Simulation summary

Compound; Space group; System; Functional; Remark; Average high-frequency dielectric constant; Directionally averaged long-wavelength refractive index
Cd2Mg2SeTe3; P3m1; +4.5% shear strain between [1-100] and [11-20]; DFT (PBEsol); doubtful; 6.782; 2.604
BrNa2O6Sc; R-3, #148; -; SOGGA; doubtful; 5.312; 2.305
Ag2AuCl6K3; C2/m, #12; -; DFT (PBEsol); -; 2.397; 1.548
NaRhS2; P-3m1, #164; -; SG4; doubtful; 11.38; 3.373